Within r2SCAN, an O vacancy holding one H in amorphous In-W-Zn oxide (In:W:Zn = 3:1:2) (mean over sites) (remark: a learned potential made the glass; not checked against measurements) is found to have an energy of reaction per H for incorporation of H from H2 gas into the vacancy, q = 0 before and +1 after filling, E_F at CBM (negative = exothermic) of -0.04 eV and an energy of reaction per H for incorporation of H from H2 gas into the vacancy, q = +2 before and +1 after filling, E_F at CBM (negative = exothermic) of -0.57 eV.